formula	space group	functional	magnetization M [μB per atom]
TaOs2	I41/amd, No. 141	DFT (r2SCAN)	0.00
LaAl2Si2	P-3m1, No. 164	DFT (r2SCAN)	0.00
Ga2SiTe	I-42d, No. 122	HSEsol	0.00
Ba3Nb4O12	Im-3m	hybrid DFT (HSE06)	0.03